First-principles data

N_O substitutional defect near the Al2O3/GaN(0001) interface, 4.6 Å deep in a-Al2O3 on N-face GaN (000-1), interface 2, 3 Al neighbours / DFT-r2SCAN (remark: one site in one model; shallow levels aren't counted) / thermodynamically stable charge state for E_F at the GaN valence band maximum 1 e / favored charge state under n-type-limit conditions, E_F = E_C of GaN -1 e
a-In–Ga–Zn–O with cation ratio In:Ga:Zn = 1:4:1, Ga atom (bonded to 4 O and 1 H; to 5 O without the defect; 1.90 Å from the defect) at an O vacancy holding two H (charge +2; as one H on metal and a hydroxyl; the missing O was bonded to 2 Ga and 1 Zn; nearest metals Ga at 1.8 Å, Ga at 1.9 Å, Zn at 2.6 Å, Ga at 2.9 Å and Ga at 3.7 Å) / DFT-r2SCAN (remark: such values missed their lab check; a learned potential made the glass) / C_Q(⁷¹Ga) 24.2 MHz / η_Q 0.78